CH3I–MoSi2(110) adsorption system (tetragonal substrate, molybdenum/silicon surface termination); rev-vdW-DF2; zero-point energy change on adsorption (ΔZPE): 0.02 eV; q_ads (Bader): 0.04 e; work function change upon adsorption at one adsorbate per 1.25 nm²: -0.51 eV; largest harmonic frequency of the adsorbed species: 3101 1/cm
beta-Si3N4, substitutional Os impurity at the Si site (OsSi), charge -1, spin 1/2, about Cs symmetry, nucleus: Si with 4 N at 1.66 to 1.75 Å, 3.09 Å from the atom with the most spin, mean of 2 alike; r2SCAN on HSE06 geometries (remark: the isotropic part lacks core polarization); isotropic part of the ²⁹Si hyperfine tensor: -37.0 MHz; anisotropic ²⁹Si hyperfine constant b (A∥ = a + 2b): -1.88 MHz
amorphous indium gallium zinc oxide with an atomic ratio of In:Ga:Zn = 10:1:1, In atom (bonded to 6 O; to 5 O without the defect; 2.83 Å from the defect) at an O vacancy holding two H (charge +2; as one H on metal and a hydroxyl; the missing O was bonded to 2 Ga and 1 Zn; nearest metals Ga at 1.8 Å, Zn at 1.9 Å, Ga at 2.8 Å, Ga at 3.2 Å and In at 3.5 Å); LAK on r2SCAN geometries (remark: such values missed their lab check, which had only other elements; a learned potential made the glass); ¹¹⁵In quadrupolar coupling constant C_Q: -327 MHz
Ir(acac)(CO)2 on the H-precovered Ir(211) slab, 5.5 H nm⁻², 1.82 nm² cell, acac: acetylacetonate; RPBE//rev-vdW-DF2 (remark: the same calculation in rev-vdW-DF2 missed its lab check on clean surfaces; an adsorbed state may be short-lived); E_ad (negative = bound): -0.40 eV; adsorption energy penalty vs. the clean surface (positive = weaker binding): 1.58 eV
beta-Ga2O3 in C2/m, No. 12, Zr-Li pair (ZrGa–LiGa), charge +1, spin 1, on the Ga site with 4 O at a mean 1.84 Å and the Ga site with 6 O at a mean 2.00 Å, about C1 symmetry, nucleus: O with 1 Li at 1.95 Å and 2 Ga at 2.01 to 2.02 Å, with the most spin; HSE06; principal component of A(¹⁷O) with the smallest absolute value: 42.3 MHz; ¹⁷O HFC principal value A_ii (second largest in magnitude): 43.6 MHz; ¹⁷O principal hyperfine coupling constant (largest in magnitude): -159 MHz; A_iso^core(¹⁷O): 57.6 MHz
amorphous indium gallium zinc oxide with an atomic ratio of In:Ga:Zn = 3:2:1, Ga atom (bonded to 4 O; 2.66 Å from the defect) at interstitial H (charge -1; as a hydroxyl; nearest metals Zn at 2.4 Å, Ga at 2.4 Å, Ga at 2.5 Å, Ga at 2.7 Å and In at 2.9 Å); r2SCAN (remark: such values missed their lab check; a learned potential made the glass; metals trap two of the electrons, and in HSE06 such forms are almost never as stable as charge +1; includes a lasting rearrangement of the glass); ⁷¹Ga C_Q: 19.8 MHz; asymmetry η_Q of the quadrupole coupling tensor: 0.80
aqueous cleavage of the Si-O bond of Si(OH)3-OB(OH)2 (a cluster model of borosilicate glass) by F⁻ with NH4⁺, 1 M pre-complexed etchant, +3 explicit H2O, associative route; ωB97M-V/SMD//B3LYP-D4 (remark: this method missed its lab check); E_el(reactant complex) − E_el(separated reactants): -69.7 kJ/mol; relative electronic energy of TS1 (Si–F bond forming, separated reactants = 0): -37.5 kJ/mol; relative electronic energy of the adduct intermediate (separated reactants set to zero): -72.4 kJ/mol; relative electronic energy of TS2 (Si-O scission, separated reactants as zero): -28.4 kJ/mol; relative electronic energy of the product complex (separated reactants set to zero): -49.9 kJ/mol
Si(SiH3)2F-SiH3 + HF + H3O⁺ (aqueous Si–Si cleavage, Si cluster model), 1 M pre-complexed etchant, +3 explicit H2O, associative route; ωB97M-V/SMD//B3LYP-D4 (remark: this method missed its lab check); E_el(reactant complex) − E_el(separated reactants): -21.7 kJ/mol; electronic energy of TS1 (Si–F bond formation and 2 H transfers) relative to the separated reactants: -12.3 kJ/mol; relative electronic energy of the adduct intermediate (separated reactants set to zero): -17.3 kJ/mol; TS2 electronic energy relative to separated reactants (Si-Si bond breaking, 3 H transfers): 63.4 kJ/mol; relative electronic energy of the product complex (separated reactants set to zero): -131.4 kJ/mol
alpha-Al2O3 in R-3c, Ca on Al's site next to Mg on Al's site, charge -1, spin 1/2, about C1 symmetry, nucleus: Ca with 6 O at 2.08 to 2.33 Å, part of the defect, 2.12 Å from the atom with the most spin; HSE06 (remark: the isotropic part lacks core polarization); smallest-magnitude principal value of the ⁴³Ca hyperfine tensor: -10.0 MHz; Ca-43 hyperfine principal value with the intermediate modulus: -10.1 MHz; Ca-43 hyperfine principal value with the largest modulus: -22.9 MHz
3C-SiC:Cd (F-43m, [Cd] = 1.5×10²¹ cm⁻³, 3.12% of Si sites), neutral dopants in a periodic supercell, undoped r2SCAN lattice parameters, without SOC; TASK on r2SCAN geometries (remark: not checked against measurements; the valence band edge is ill-defined); computed centre of gravity of the lowest minority-spin impurity band in the gap above the valence-band edge: 0.34 eV; computed low-energy edge of the first minority-channel impurity band in the forbidden gap, referenced to the valence band edge: 0.15 eV; computed upper edge of the lowest impurity band for minority spin in the forbidden gap relative to the valence-band top: 0.83 eV; occupied fraction of the lowest minority-spin defect band inside the band gap: 92 %; Cd-projected weight of the lowest spin-minority gap impurity band: 21 %; weight of the lowest minority-spin in-gap impurity band on the atoms neighboring Cd: 42 %
NbF5 adsorbed on Si-terminated NbSi2(10-12) precovered with 5.2 I per nm², 1.53 nm² cell; RPBE//rev-vdW-DF2 (remark: the same calculation in rev-vdW-DF2 missed its lab check on clean surfaces; a ligand has nearly left the adsorbed molecule; it binds differently on the clean surface); adsorption energy penalty vs. the clean surface (positive = weaker binding): -0.50 eV
gaseous CH2SiMe3, name: trimethylsilylmethyl radical; binary-encounter-Bethe (BEB) theory on G0W0 levels//ωB97X-D3(BJ) (remark: not checked against measurements); electron-impact TICS at 10 eV: 0.0898 Å²; electron-impact TICS at 12 eV: 0.551 Å²; electron-impact TICS at 15 eV: 2.15 Å²; electron-impact TICS at 20 eV: 6.10 Å²; electron-impact TICS at 30 eV: 11.5 Å²; electron-impact TICS at 50 eV: 15.5 Å²